- HfMoO4 (100) [Cmmm], d_slab = 6.7 Å: PET-OMat-S (machine-learned potential) surface energy γ 0.96 J m-2
- Zr2WMoC4 [P2/m]: HSE06 hybrid DFT density of states N(E) averaged over approximately EF ± 0.4 eV 0.243 states/eV per atom